## CaZrO3 (R-3c), on the lattice of SrZrO3
DFT-LDA results
calculated smallest direct gap: 3.543 eV

## In₂Al₅P₃As₄ (R3m)
SCAN+rVV10 results
calculated smallest direct gap: 1.461 eV

## ZnIn₂SiO₆ (R3)
HISS results
calculated smallest direct gap: 4.855 eV

## CaS (calcium monosulfide) (P6₃/mmc), +1% uniaxial strain along [11-20], other dimensions held
DD-PBE0 results
calculated smallest direct gap: 4.317 eV
lab value: unstrained CaS (NaCl type, Fm-3m): smallest direct gap = 5.34 eV (single crystal, 2 K, direct gap at X point)